Computed values

With derived from our DFT code (r2SCAN) and from the RPA on formation and cohesion (on r2SCAN's orbitals), we obtain for TiTa2VCr5 [No. 166] a RPA formation energy minus that of the density functional of -0.15 eV per atom.
With derived from our DFT code (r2SCAN) and from the RPA on formation and cohesion (on r2SCAN's orbitals), we obtain for FeAsTe [No. 18] a RPA formation energy minus that of the density functional of -0.17 eV per atom.
Calculations on ScCuSi [P-62m] with derived from VASP (r2SCAN) and from the RPA on formation and cohesion (on r2SCAN's orbitals) yield a RPA formation energy minus that of the density functional of 0.05 eV per atom.